Simulation summary

Crystal; Symmetry; Case; Functional; Remark; Result
amorphous InGaZnO4 of low density (5.24 g/cm³); -; "Zn atom (neighbours O at 1.94, 2.06 and 2.17 Å; H at 1.61 Å; nearest metal Zn at 2.89 Å; 1.61 Å from the defect) at an O vacancy holding two H (charge 0; as two H on metals; the missing O was bonded to 2 Ga and 2 Zn; nearest metals Ga at 1.8 Å, Zn at 2.1 Å, Ga at 2.7 Å, Zn at 2.7 Å and Zn at 3.6 Å)"; DFT-r2SCAN; "such values missed their lab check; a learned potential made the glass; includes a lasting rearrangement of the glass"; "electric quadrupole interaction constant C_Q(⁶⁷Zn) 25.1 MHz; EFG asymmetry parameter η 0.75"
vacuum-separated Hf₀.₅Zr₀.₅O₂ (100) slab containing 6 cation planes and constructed from the non-centrosymmetric orthorhombic structure (space group Pca2_1); -; c-axis polarization, alternating hafnium and zirconium planes, H₂O uptake of 4 per 26 Å² per side; PBEsol on r2SCAN+rVV10 geometries; the same calculation in r2SCAN+rVV10 missed its lab check; "surface energy per unit area (mean of both faces, relative to the crystal and free H2O at 0 K) -1.06 J/m²; energy of adsorption on the initially bare film, per H₂O (negative when energetically favoured) -1.037 eV"
5-atom Rh cluster on TiN(111) capped by 1 ML NH occupying the N sites of the following layer; -; most favorable lying-down configuration; r2SCAN+rVV10; "a lower flat form between the capping groups may have been missed; an idealized termination"; "shortest Rh-Rh distance in the cluster 2.33 Å; shortest adsorbate–H(surface) distance 2.13 Å; net Bader charge of the cluster -0.30 e; net spin magnetization of the cluster by Hirshfeld partitioning 6.0 μB; cluster–support adhesion energy, E_adh (gas-phase cluster fixed in the adsorbed geometry as reference, positive for binding) 2.06 eV"
amorphous Ga2O3; -; "O atom (bonded to 3 Ga; 3.07 Å from the defect) at interstitial H (charge -1; as a hydroxyl; nearest metals Ga at 2.5 Å, Ga at 2.6 Å, Ga at 2.6 Å, Ga at 2.7 Å and Ga at 3.0 Å)"; HSE06 on r2SCAN geometries; "such values missed their lab check; a learned potential made the glass; metals trap two of the electrons, and in HSE06 such forms are almost never as stable as charge +1"; ¹⁷O quadrupole coupling constant (C_Q) 5.53 MHz
a-InGaZnO (In:Ga:Zn = 1:1:2) with one O atom replaced by N; -; O site, original bond lengths Zn–O 1.98 Å, In–O 2.11 Å, Zn–O 2.13 Å, In–O 2.21 Å; DFT-HSE06; "a learned potential made the glass; not checked against measurements, and a related check on crystals missed; the RPA puts such levels lower in energy; one site in one model"; trap depth Ec − Et (−/+) 0.86 eV
the gas-phase abstraction Ni(tmeda)Cl2 + CH3 → Ni(CH3N(CH2)CH2CH2N(CH3)CH3)Cl2 + CH4; -; tmeda: tetramethylethylenediamine; r2SCAN-D4//ωB97X-D3(BJ); "the same calculation in ωB97M-V missed its lab check on activation energies; spin-contaminated"; ΔH‡ (298 K, doublet path, vs. separated reactants) 54.8 kJ mol⁻¹
gas-phase dissociative electron attachment e⁻ + GaCl2(NMe2) → GaCl2⁻ + NMe2; -; -; ωB97M-V//ωB97X-D3(BJ); not checked against measurements; thermochemical threshold at 0 K 0.02 eV
cleavage of hydrogen from surface-bound HCO, with CO and H both staying adsorbed, on Mo₃Si(110) terminated by silicon; -; -; RPBE//rev-vdW-DF2; the saddle is mainly another motion than the bond's breaking; ETS − EIS, with the adsorbed reactant as initial state 0.28 eV
a-InGaO (In:Ga = 3:1); -; "Ga atom (bonded to 5 O; 3.35 Å from the defect) at an O vacancy (charge 0; the missing O was bonded to 3 In and 1 Ga; nearest metals Ga at 1.5 Å, In at 1.8 Å, In at 2.4 Å, In at 3.3 Å and Ga at 3.3 Å)"; DFT-r2SCAN; "such values missed their lab check; a learned potential made the glass"; "quadrupole interaction constant C_Q of the ⁷¹Ga nucleus 13.9 MHz; EFG asymmetry parameter η 0.78"
B3 (zinc blende) GaN substitutionally doped with 8.33 cation% Zn and 8.33 anion% O; -; stress-free, Ga₄₄Zn₄N₄₄O₄ SQS supercell, one configuration; DFT-r2SCAN; not checked against measurements; ΔE relative to wurtzite 8.3 meV per formula unit
the gas-phase dissociative ionization e⁻ + AlH3(NEtMe2) → AlH3⁺ + NEtMe2 + 2 e⁻; -; -; CCSD(T)//ωB97X-D3(BJ); not checked against measurements; thermochemical threshold at 0 K 11.84 eV
Si2N2O; Cmc21; P on Si's site, charge -2, spin 1/2, about C1 symmetry, nucleus: Si with 3 N at 1.63 to 1.78 Å and 1 O at 1.66 Å, 3.94 Å from the atom with the most spin; DFT-HSE06; this charge is never the stable one; "Voronoi spin population of the atom 0.010 electrons; PAW-sphere s spin population of the atom 0.001 electrons; atomic p spin population ρp (PAW sphere) 0.003 electrons; d-orbital spin population in the atom's PAW sphere 0.003 electrons"
bromellite (BeO); -; diffusion of interstitial chlorine, path: the lowest for long-range travel, charge -1; DFT-r2SCAN; "a rival form or path lies close; not checked against measurements"; "migration energy Em at ΔV/V0 = -1.5% (hydrostatic) 2.086 eV; migration energy Em at ΔV/V0 = +1.5% (hydrostatic) 2.044 eV; migration energy at -2% biaxial strain in the (001) plane 2.266 eV; migration energy at -1% strain under uniaxial stress along [100], most favorable orientation 2.014 eV; migration energy at +1% strain under uniaxial stress along [100], most favorable orientation 1.926 eV"
α-cristobalite SiO₂(101) surface with 4.9 single silanol groups per nm²; -; band of the O-H stretch of weakly hydrogen-bonded OH bonded to Si (one mode per cell) at the reacting site after the step O-H* + Hf(OMe)4 → O-Hf(OMe)3* + MeOH, cell area 1.6 nm²; r2SCAN+rVV10; "such values missed their lab check in r2SCAN+rVV10; the product may have lower forms"; "harmonic normal-mode frequency 3741 cm^-1; ω_harm (D in place of H) 2725 cm^-1"
gas-phase reaction RhCp(CO)2 → Rh(CO)2 + Cp; -; -; PBE0-D3(BJ); not checked against measurements; "BDE at 298 K 363.7 kJ mol⁻¹; entropy of reaction at 298 K and 1 bar 205 J/(mol K)"
amorphous phase of In-Ga-Zn-O with 4:2:3 cation stoichiometry; -; "In atom (neighbours O at 2.02, 2.10, 2.16, 2.18 and 2.20 Å; nearest metal Ga at 3.04 Å; 3.14 Å from the defect) at interstitial H (charge 0; as H on metal; nearest metals Zn at 1.8 Å, Ga at 2.6 Å, Zn at 2.8 Å, In at 2.8 Å and In at 3.1 Å)"; LAK on r2SCAN geometries; "a learned potential made the glass; the structure isn't a minimum in HSE06; the isotropic part lacks core polarization; this form is never the stable one in HSE06"; "¹¹⁵In isotropic hyperfine coupling constant -36.2 MHz; ¹¹⁵In hyperfine interaction along the principal axis of weakest coupling -35.2 MHz; principal ¹¹⁵In hyperfine coupling constant of intermediate magnitude -35.5 MHz; principal ¹¹⁵In hyperfine coupling constant of greatest magnitude -37.9 MHz"
W at the Σ3 (112)[1-10] symmetric tilt grain boundary of bcc Mo; -; area per solute atom of 0.73 nm²; DFT-r2SCAN; not checked against measurements; FS segregation energy with the solute in its most stable site on either fracture surface, substitutional site in bulk Mo as zero (negative = bound) 0.01 eV
scandium–copper neutral-atom pair in isolation; -; zero of energy at infinitely separated atoms, lowest electronic state obtained; scalar-relativistic MP2; "not checked against measurements; less sure, as one determinant describes the pair poorly"; "interaction energy ΔE_int at 0.25 Å 6846.8 eV; interaction energy ΔE_int at 1 Å 72.13 eV; interaction energy ΔE_int at 1.1 Å 44.83 eV; interaction energy ΔE_int at 1.2 Å 27.50 eV; interaction energy ΔE_int at 1.3 Å 16.76 eV; interaction energy ΔE_int at 1.4 Å 10.34 eV"
Pt(111) with 5.6 Cl per nm² on its terrace; -; etch step *PtCl2 + *Cl → PtCl3(g) (the Pt is an adatom, and takes Cl from the terrace), 1.07 nm² cell; r2SCAN+rVV10; its electronic state is in doubt; "r(Pt-Cl) at the TS, bond formed 2.46 Å; lower bound on the imaginary frequency of the first-order saddle point 102 cm^-1"
gaseous OsMe3⁺; -; triplet, cation of: trimethylosmium; ωB97X-D3(BJ); -; "Hirshfeld charge on Os 0.64 e; least positive partial charge on a single methyl ligand from Hirshfeld population analysis 0.10 e; maximum Hirshfeld charge on a single methyl ligand 0.13 e; Hirshfeld spin on Os 1.82; minimum stockholder (Hirshfeld) spin population summed over the atoms of one methyl ligand 0.02; highest Hirshfeld spin population among the methyl ligands 0.07"
an O vacancy in a stack of amorphous SiO2 between TaN(001) electrodes with 4.0 more O per nm²; -; 2.0 Å from the electrode's outer plane at interface 2, at a site bonded to 1 Si + 1 Ta, 8.0×10¹³ per cm²; LAK; "one site in one model; not checked against measurements"; "defect formation energy at the electrode Fermi level, referenced to O₂ molecules 5.80 eV; energy to move O from this site to the nearer interface (negative if favorable) 1.97 eV"
amorphous HfO2 with 6.7 OH per nm²; -; "reaction [C4H4N]* + Hf(NMe2)4 → NMe2* + [C4H4N]Hf(NMe2)3 (Hf(NMe2)4 = tetrakis(dimethylamido)hafnium) at a full inhibitor layer of pyrrole (bound by pyrrole + OH* → C4H4N* + H2O; 3.3 per nm²), less one molecule per cell,, 1.19 nm² cell, gas at 10 Pa"; transition-state theory on optB88-vdW//r2SCAN+rVV10; "not checked against measurements; from a constrained structure, not a true saddle; one patch of a glass that a learned potential made; the products lie above the transition state; with estimated vibrations"; "log10 of the net turnover frequency in s⁻¹ at 150 °C, neglecting competing reactions -2.7; log10 of the net turnover frequency in s⁻¹ at 250 °C, neglecting competing reactions -3.1; log10 of the net turnover frequency in s⁻¹ at 350 °C, neglecting competing reactions -3.9"
Si-I; -; chlorine substitutional (Cl_Si), ground-state configuration in each charge state; DFT-HSE06; "the spin is unsure; a charge isn't stable at this strain"; "ε(+2/+1) − E_VBM at -2% (001) biaxial strain, lowest-energy orientation -0.005 eV; ε(+2/+1) − E_VBM at +2% (001) biaxial strain, lowest-energy orientation -0.022 eV"
tetragonal Sc₂Ni₂Sn; No. 127; at the r2SCAN equilibrium geometry; PBEsol + Boltzmann transport with a constant relaxation time; "the same calculation in r2SCAN missed its lab check on Hall coefficients for a constant mean free path; the mean Hall coefficient's sign depends on the scattering that is assumed; so anisotropic that a polycrystal's value can lie far from the mean"; "ordinary Hall coefficient R0 at 295 K in a weak field parallel to a (negative for electron-like carriers) 1.75 ×10⁻¹⁰ m³/C; low-field ordinary Hall coefficient RH at 295 K for B ∥ c -0.930 ×10⁻¹⁰ m³/C; 295 K ordinary Hall coeff. (low field, avg. over directions, − for electrons, + for holes) 0.856 ×10⁻¹⁰ m³/C"